First-principles data

Within DFT (r2SCAN), an O atom (bonded to 2 In and 1 Zn at 1.88 to 2.13 Å) in amorphous InGaZnO₄ with a low mass density of 5.53 g cm⁻³ (undefected host, quenched structure no. 8) (remark: such values missed their lab check; a learned potential made the glass) is found to have a C_Q(¹⁷O) of 5.14 MHz and a quadrupolar asymmetry of 0.25.